Computed values

| formula | symmetry | case | theory | result |
|---|---|---|---|---|
| AgSb₂F₁₂ | P1̄ | - | r²SCAN | net moment 0.00 μB per atom |
| Ba(BrO₃)₂ | Fdd2 | - | HSE06 with spin-orbit coupling | excess of the least direct gap over the band gap by HSE06 with spin-orbit coupling 0.13 eV; narrowing of HSE06's band gap by spin-orbit coupling 0.04 eV |
| Fe₂NiB | I4̄ | - | r²SCAN | bulk modulus 217 GPa |
| CdIn3AsTe4 | P1 | - | HSE | energy of formation -0.46 eV per atom |
| Na4SiO4 | P-1 | - | GW (G₀W₀@r2SCAN) | computed band gap 6.71 eV |
| (101) PrPd₂Sn₄ surface | Cmcm | - | r2SCAN+rVV10 | work function 4.19 eV |
| Na2ZnSiTe4 | I-42m | - | Boltzmann equation in the hybrid HSE06 | mean width of the phonons, as a share of their frequency, at 300 K by the Boltzmann equation in HSE06 16.29 % |
| SrWN₃ | C2/m | - | r²SCAN | volume 15.2 Å³ per atom |
| Ti2ON | R-3m | - | r²SCAN | volume 9.7 Å³ per atom |
| NaBa3Ti5Ta3O21 | Cmc21 | element: Ti | r2SCAN, harmonic | lowest optical phonon at Γ (negative if imaginary) by r2SCAN 31 cm⁻¹; highest phonon at Γ without the LO shift by r2SCAN 913 cm⁻¹; lowest phonon among the waves that double the cell (negative if imaginary) by r2SCAN 39 cm⁻¹; most imaginary phonon (negative, or 0 if there is none) by r2SCAN 0 cm⁻¹; top of the phonon spectrum by r2SCAN 913 cm⁻¹; mean phonon frequency by r2SCAN 345 cm⁻¹ |
| AgAlTeS | Cc | - | r2SCAN+rVV10 | density 4.85 g/cm³; energy above competing phases 61 meV/atom; cohesive energy 3.74 eV/atom |
| CsSn2Bi2 | I4/mmm | (103) surface | r2SCAN+rVV10 | work function 3.48 eV |